Computed values

Within PBEsol, the band of the torsion of OH bonded to Si (one mode per cell) at the reacting site before the step O-HfBr3* + H2S → O-HfBr2(SH)* + HBr (earlier: HfBr4 binds at O-H and loses Br as HBr) on hydroxylated α-cristobalite SiO2(101) (single silanols, 4.9 OH/nm²) (1.6 nm² supercell) (remark: such values missed their lab check in r2SCAN+rVV10) is found to have a harmonic wavenumber of 512 cm^-1. Within HSE06 ΔSCF on r²SCAN+rVV10 geometries, a Br atom (in Br2HHfO; bonded to Hf) of the adsorbed product of the step O-HfBr3* + H2O → O-HfBr2(OH)* + HBr (earlier: HfBr4 binds at O-H and loses Br as HBr) on surface-hydroxylated m-HfO2(-111) (2.3 OH_t and 2.3 OH_br per nm²) (surface coverage 0.76 nm⁻²) (remark: not checked against measurements; the product may have lower forms) is found to have a ΔBE(Br 3d5/2) vs. Br bonded to Hf in HfBr4(g) of -2.11 eV. Within r²SCAN+rVV10, a parallel bilayer of CdI2-type ZnBr2 sliding from AbC AbC to AbC BcA stacking (site order: bottom to top, uppercase = anion) (remark: not checked against measurements; rough, as the fitted sliding curve is poor) is found to have a ΔE_slide out of AbC AbC stacking of 11.17 meV per unit cell, a sliding barrier per unit area out of AbC AbC stacking of 0.930 meV/Å² and an interlayer sliding barrier out of the AbC BcA stacking of 10.38 meV per unit cell. Within r²SCAN+rVV10, the reaction HBr(g) → Br(surface) + 1/2 H2(g) on initially bare Ir(100), after adsorbing 0.9 Br per nm² (1.18 nm² cell) (remark: this method missed its lab check) is found to have a coverage-averaged reaction energy, 0 → this coverage of -1.83 eV. Within r2SCAN, H_i point defect near the interface of a-La2O3 on a-HfO2 (depth of 5.2 Å in amorphous HfO2 from interface 1, 1 O neighbor(s) in charge state +1, 3 Hf neighbor(s) in charge state -1) (remark: one site in one model; one charge is only metastable; the H stays a proton, with its electrons on the stack's own atoms; the same calculation in HSE06 missed its lab check) is found to have a (+1/0) charge transition level above the a-La2O3 VBM of 4.00 eV. Within r²SCAN + transition-state theory, a single H substituting for one O in amorphous In–Mg oxide of composition In:Mg = 5:1 (site average) (remark: a learned potential made the glass; not checked against measurements; in r2SCAN it would probably ionise first at some sites) is found to have a log10(k/s⁻¹) of the lowest-barrier metal-to-metal H hop at 100 °C, q = +1 of -4.1, a log10(k/s⁻¹) of the lowest-barrier metal-to-metal H hop at 250 °C, q = +1 of 0.8 and a log10(k/s⁻¹) of the lowest-barrier metal-to-metal H hop at 400 °C, q = +1 of 3.4. C on O's site next to Mo on In's site in bixbyite In2O3 (space group Ia-3) (charge +1, on the In site with 6 O at 2.13 to 2.23 Å, atom: Mo with 1 C at 1.78 Å and 5 O at 1.95 to 2.43 Å, part of the defect) was studied in r2SCAN, where its ground-state partial charge on molybdenum from Bader analysis equals 2.26 e. Within r²SCAN+rVV10//rev-vdW-DF2, (CH3)2NNH2* → CH3N(CH2)NH2* + H* on Ru(0001) precovered with 2.9 CH2CHCH2/nm² (1.02 nm² surface supercell) (remark: the same calculation in rev-vdW-DF2 missed its lab check on clean surfaces' barriers; any barrier to entering the layer is left out) is found to have a transition-state energy referenced to the vapour-phase reactant of -0.84 eV.